Crystal & Symmetry & Functional & Result \\
\hline
EuSnTeO6 & P312 & r2SCAN & EFG V$_{zz}$ (Te) 2.93 ×10²¹ V/m²; tellurium electric field gradient (EFG) asymmetry parameter 0.00; EFG V$_{zz}$ (O) 10.1 ×10²¹ V/m²; oxygen electric field gradient (EFG) asymmetry parameter 0.77; O quadrupolar coupling magnitude 6.22 MHz; position of the highest-frequency peak in the oxygen NQR spectrum 1.71 MHz \\
Y3Mg2Zn & P4/mmm & r2SCAN & enthalpy of formation -0.2 eV atom⁻¹ \\